Q: What does r²SCAN give for NbAuBi (I4/mmm)?
A: The 450 nm reflectance is 52 %, the 550 nm reflectance is 49 %, the 633 nm reflectance is 48 % and the 650 nm reflectance is 48 %.

Task: estimate the r²SCAN result for Ni<sub>7</sub>Si<sub>2</sub>Sb (I4/mmm).
Answer: 450 nm reflectance 47 %, 550 nm reflectance 57 %, 633 nm reflectance 60 % and 650 nm reflectance 61 %

Task: estimate the r²SCAN result for Ca<sub>2</sub>PtSn<sub>2</sub> (C2/m).
Answer: 450 nm reflectance 50 %, 550 nm reflectance 42 %, 633 nm reflectance 45 % and 650 nm reflectance 47 %

Q: What does r²SCAN give for FeNi<sub>3</sub> (I4/mmm)?
A: The 450 nm reflectance is 68 %, the 550 nm reflectance is 67 %, the 633 nm reflectance is 66 % and the 650 nm reflectance is 65 %.

Task: estimate the r²SCAN result for ScMg (P4/nmm).
Answer: 450 nm reflectance 54 %, 550 nm reflectance 62 %, 633 nm reflectance 59 % and 650 nm reflectance 59 %

Q: What does r²SCAN give for Ra<sub>2</sub>LaIrO<sub>6</sub> (Fm-3m)?
A: The 450 nm reflectance is 25 %, the 550 nm reflectance is 18 %, the 633 nm reflectance is 17 % and the 650 nm reflectance is 16 %.

Q: What does r²SCAN give for Ti2MoPt (P4/mmm)?
A: The 450 nm reflectance is 58 %, the 550 nm reflectance is 62 %, the 633 nm reflectance is 68 % and the 650 nm reflectance is 68 %.

Task: estimate the r²SCAN result for Y<sub>5</sub>Ir<sub>4</sub>Ag (P4/mmm).
Answer: 450 nm reflectance 35 %, 550 nm reflectance 49 %, 633 nm reflectance 67 % and 650 nm reflectance 69 %

Q: What does r²SCAN give for Y<sub>2</sub>In<sub>3</sub>Ge (Pmm2)?
A: The 450 nm reflectance is 56 %, the 550 nm reflectance is 58 %, the 633 nm reflectance is 59 % and the 650 nm reflectance is 59 %.

Task: estimate the r²SCAN result for Ta<sub>2</sub>Ru<sub>3</sub>Ga (Cmmm).
Answer: 450 nm reflectance 57 %, 550 nm reflectance 51 %, 633 nm reflectance 50 % and 650 nm reflectance 50 %

Q: What does r²SCAN give for ScZr<sub>2</sub>NbO (P4/mmm)?
A: The 450 nm reflectance is 52 %, the 550 nm reflectance is 59 %, the 633 nm reflectance is 61 % and the 650 nm reflectance is 61 %.

Task: estimate the r²SCAN result for Rh2GaAl8 (C2/m).
Answer: 450 nm reflectance 62 %, 550 nm reflectance 59 %, 633 nm reflectance 60 % and 650 nm reflectance 60 %

Task: estimate the r²SCAN result for TiRh<sub>5</sub>Zn<sub>4</sub> (P4/mmm).
Answer: 450 nm reflectance 49 %, 550 nm reflectance 51 %, 633 nm reflectance 50 % and 650 nm reflectance 50 %

Q: What does r²SCAN give for La<sub>3</sub>Zn<sub>4</sub>Si<sub>4</sub> (Immm)?
A: The 450 nm reflectance is 51 %, the 550 nm reflectance is 50 %, the 633 nm reflectance is 48 % and the 650 nm reflectance is 48 %.

Q: What does r²SCAN give for La<sub>2</sub>MgRh<sub>3</sub>Si<sub>4</sub> (P-4m2)?
A: The 450 nm reflectance is 40 %, the 550 nm reflectance is 45 %, the 633 nm reflectance is 51 % and the 650 nm reflectance is 52 %.

Q: What does r²SCAN give for VFeCoZn (F-43m)?
A: The 450 nm reflectance is 63 %, the 550 nm reflectance is 58 %, the 633 nm reflectance is 54 % and the 650 nm reflectance is 55 %.

Task: estimate the r²SCAN result for Hf<sub>2</sub>Pd<sub>3</sub>Pt (P4mm).
Answer: 450 nm reflectance 37 %, 550 nm reflectance 37 %, 633 nm reflectance 40 % and 650 nm reflectance 40 %

Task: estimate the r²SCAN result for Mg3Co3Si8 (F-43m).
Answer: 450 nm reflectance 51 %, 550 nm reflectance 49 %, 633 nm reflectance 50 % and 650 nm reflectance 51 %

Q: What does r²SCAN give for Y<sub>3</sub>GeN<sub>2</sub> (P6<sub>3</sub>/mmc)?
A: The 450 nm reflectance is 34 %, the 550 nm reflectance is 52 %, the 633 nm reflectance is 54 % and the 650 nm reflectance is 54 %.

Q: What does r²SCAN give for EuMgCdTl (F-43m)?
A: The 450 nm reflectance is 54 %, the 550 nm reflectance is 68 %, the 633 nm reflectance is 73 % and the 650 nm reflectance is 73 %.

Q: What does r²SCAN give for Ca3AgGa3Si2 (P-62m)?
A: The 450 nm reflectance is 59 %, the 550 nm reflectance is 64 %, the 633 nm reflectance is 59 % and the 650 nm reflectance is 56 %.

Q: What does r²SCAN give for Ti<sub>2</sub>MoRu (P4/mmm)?
A: The 450 nm reflectance is 56 %, the 550 nm reflectance is 58 %, the 633 nm reflectance is 57 % and the 650 nm reflectance is 56 %.

Q: What does r²SCAN give for MgIn<sub>9</sub>Bi<sub>2</sub> (P4/mmm)?
A: The 450 nm reflectance is 84 %, the 550 nm reflectance is 84 %, the 633 nm reflectance is 85 % and the 650 nm reflectance is 84 %.

Q: What does r²SCAN give for B2 GdCd?
A: The 450 nm reflectance is 43 %, the 550 nm reflectance is 54 %, the 633 nm reflectance is 57 % and the 650 nm reflectance is 56 %.